Within r2SCAN+rVV10 with HSE06 band edges, Cd on Te's site in MgCdTe2 [P3m1] (site 1a at 0 0 0.63) is found to have a unpaired electrons (charge +2) of 0.00, a unpaired electrons (charge +1) of 1, a unpaired electrons (charge 0) of 0.00 and a unpaired electrons (charge -1) of 1.

Vanadium on the Mg site in Mg2VN3 [Cmc21, #36] was studied in r2SCAN with HSE06 band edges (remark: further charges may be stable), where its unpaired electrons (charge +3) equals 0.00, its unpaired electrons (charge +2) equals 1 and its unpaired electrons (charge +1) equals 2.

Al on Ge's site in Hf3GeO8 [I-42m] was studied in r2SCAN with HSE06 band edges, where its unpaired electrons (charge +3) equals 0.00, its unpaired electrons (charge +2) equals 1, its unpaired electrons (charge +1) equals 0.00, its unpaired electrons (charge 0) equals 1 and its unpaired electrons (charge -1) equals 0.00.

Sr on Ag's site in Rb2AgNbS4 [Fddd] was studied in r2SCAN+rVV10 with HSE06 band edges (remark: further charges may be stable), where its unpaired electrons (charge +1) equals 0.00 and its unpaired electrons (charge 0) equals 1.

Within r2SCAN with HSE06 band edges, a substitutional Zr impurity at the Sc site in Lu3ScO6 [R-3, #148] (on the 3b lattice site at 0, 0, 0.5) (remark: further charges may be stable) is found to have a unpaired electrons (charge +1) of 0.00, a unpaired electrons (charge 0) of 1, a unpaired electrons (charge -1) of 0.00 and a unpaired electrons (charge -3) of 0.00.

Within r2SCAN+rVV10 with HSE06 band edges, a substitutional F impurity at the Se site in Nb2Se9 [P-1, #2] (2i site at (0.23, 0.43, 0.09)) (remark: further charges may be stable) is found to have a unpaired electrons (charge 0) of 1 and a unpaired electrons (charge -1) of 0.00.

Within r2SCAN with HSE06 band edges, a substitutional La impurity at the Ge site in zinc-blende Ge0.5Si0.5 is found to have a unpaired electrons (charge +1) of 0.00, a unpaired electrons (charge 0) of 1 and a unpaired electrons (charge -1) of 0.00.

Within r2SCAN with HSE06 band edges, a substitutional Si impurity at the Hf site in ferroelectric orthorhombic HfO2 (remark: further charges may be stable) is found to have a unpaired electrons (charge 0) of 0.00, a unpaired electrons (charge -1) of 1 and a unpaired electrons (charge -2) of 0.00.

Within r2SCAN+rVV10 with HSE06 band edges, Sb vacancy in hexagonal Rb3Sb [P63/mmc] (remark: further charges may be stable) is found to have a unpaired electrons (charge +2) of 1 and a unpaired electrons (charge +1) of 0.00.

Within r2SCAN+rVV10 with HSE06 band edges, a substitutional Se impurity at the Sb site in RbSb2 [C2/m, #12] (4i site at (0.43, 0, 0.18)) is found to have a unpaired electrons (charge +1) of 0.00, a unpaired electrons (charge 0) of 1 and a unpaired electrons (charge -1) of 0.00.

Within r2SCAN with HSE06 band edges, Ca vacancy in orthorhombic CaZrO3 [Pnma] (remark: further charges may be stable) is found to have a unpaired electrons (charge +4) of 0.00, a unpaired electrons (charge +3) of 1, a unpaired electrons (charge +2) of 0.00 and a unpaired electrons (charge -2) of 0.00.

Within r2SCAN with HSE06 band edges, C on N's site in Ca5Si2N6 [C2/m] (site 4i at 0.36 0 0.07) is found to have a unpaired electrons (charge +1) of 0.00, a unpaired electrons (charge 0) of 1 and a unpaired electrons (charge -1) of 0.00.

Within r2SCAN with HSE06 band edges, a substitutional N impurity at the O site in CuNbO3 [C2/m, #12] (4i site at (0.13, 0, 0.44)) (remark: further charges may be stable) is found to have a unpaired electrons (charge 0) of 1 and a unpaired electrons (charge -1) of 0.00.

A substitutional vanadium impurity at the Ge site in Sr2GeO4 [P21/c, #14] was studied in r2SCAN with HSE06 band edges, where its unpaired electrons (charge +1) equals 0.00, its unpaired electrons (charge 0) equals 1 and its unpaired electrons (charge -1) equals 2.

A Br interstitial in Ba(OH)Br [Pnma, #62] was studied in r2SCAN with HSE06 band edges, where its unpaired electrons (charge +1) equals 0.00, its unpaired electrons (charge 0) equals 1 and its unpaired electrons (charge -1) equals 0.00.

Within r2SCAN+rVV10 with HSE06 band edges, Th on Sr's site in SrThBr6 [Pmma] (remark: further charges may be stable) is found to have a unpaired electrons (charge +2) of 0.00 and a unpaired electrons (charge +1) of 1.

Mg vacancy in Mg2CdSe3 [Cc] (site 4a at 0 0.08 0) was studied in r2SCAN+rVV10 with HSE06 band edges, where its unpaired electrons (charge +2) equals 0.00, its unpaired electrons (charge -1) equals 1 and its unpaired electrons (charge -2) equals 0.00.

Within r2SCAN with HSE06 band edges, a N interstitial in orthorhombic ZnGeN2 is found to have a unpaired electrons (charge +2) of 1, a unpaired electrons (charge +1) of 0.00, a unpaired electrons (charge 0) of 1 and a unpaired electrons (charge -1) of 0.00.

A substitutional Zn impurity at the Cu site in CuMg2GaSe4 [I-42m, #121] was studied in r2SCAN with HSE06 band edges (remark: further charges may be stable), where its unpaired electrons (charge +1) equals 0.00 and its unpaired electrons (charge 0) equals 1.

A substitutional Br impurity at the Se site in Rb3GePSe7 [P-1, #2] (2i site at (0.47, 0.48, 0.7)) was studied in r2SCAN+rVV10 with HSE06 band edges, where its unpaired electrons (charge +1) equals 0.00, its unpaired electrons (charge 0) equals 1 and its unpaired electrons (charge -1) equals 0.00.

Within r2SCAN+rVV10 with HSE06 band edges, a substitutional vanadium impurity at the Ge site in TlLaGeSe4 [Pbca, #61] is found to have a unpaired electrons (charge +1) of 0.00, a unpaired electrons (charge 0) of 1 and a unpaired electrons (charge -1) of 2.

Within r2SCAN with HSE06 band edges, Mg on Na's site in Na3Sn2ClF6 [R-3c] (site 6b at 0 0 0) is found to have a unpaired electrons (charge +1) of 0.00, a unpaired electrons (charge 0) of 1 and a unpaired electrons (charge -1) of 0.00.

Yb on Ca's site in Ca2Sn [Pnma] (site 4c at 0.16 0.25 0.57) was studied in r2SCAN with HSE06 band edges, where its unpaired electrons (charge +1) equals 1 and its unpaired electrons (charge 0) equals 0.00.

Within r2SCAN with HSE06 band edges, a substitutional Sc impurity at the Al site in wurtzite AlN [P63mc, #186] is found to have a unpaired electrons (charge +1) of 1 and a unpaired electrons (charge 0) of 0.00.